First-principles data

Crystal & Space group & Method & Result \\
\hline
AmLa3Li2Sb2O12 & P1 & DFT-r2SCAN & electron mass (at 7° from [110]) 11 m_e; electron mass (at 9° from [1−10]) 13 m_e \\
C6H6N4O8 & P-1 & r²SCAN+rVV10 & mean electron effective mass 16.00 m_e \\
NiHf2Ge & P21/m & DFT-r2SCAN & quadrupole coupling size (Ge) 9.10 MHz; highest NQR line (Ge) 1.51 MHz \\
UH2Br2 & C2/m & r²SCAN+rVV10 & hole mass (along b) 1.2 m_e; hole mass (along a) 5.0 m_e \\